GGA-PBEsol run on boron nitride (BN), two-dimensional (2D) nanosheet finished: ionization potential = 5.89 eV
B3LYP run on Al1 Ga1 O6 Sc2 (Cm, no. 8) finished: calculated largest energy gap near the Fermi level = 4.940 eV, calculated occupied-unoccupied gap = 4.940 eV
GGA-PBE run on Ge13 Si3 (Cm, no. 8), neutral Vac_Si center (site 3 of 3), periodic cell with 32 atoms finished: calculated occupied-unoccupied gap = 0.000 eV
r2SCAN meta-GGA run on S3 Se1 Sn1 Ta1, two-dimensional (2D) nanosheet finished: average DOS within approximately ±0.4 eV of the Fermi level = 0.330 states/eV per atom, ΔE_mix vs. isostructural 2D TaSnS4 and 2D TaSnSe4 = -1.787 meV per atom
DFT-LDA run on Ag1 Cu1 Ni1 Sn1 (F-43m, no. 216) finished: average DOS within approximately ±0.2 eV of the Fermi level = 0.420 states/eV per atom, Fermi-surface average of v_F = 7.923 10⁵ m/s
HSE06@PBE run on CuPt-ordered Ga2PAs (11-20), film 3.9 angstroms in thickness finished: electron affinity χ = 3.41 eV
HSEsol run on Cd1 Pb1 Se1 Te1 (11-20) (P3m1, no. 156), film 6.9 angstroms in thickness finished: calculated band-gap energy = 2.17 eV
rSCAN run on Mg6 O12 Se1 Te1 (R-3, no. 148) (remark: doubtful: it includes the strain energy of another functional's geometry) finished: ΔE_f = -2.30 eV atom⁻¹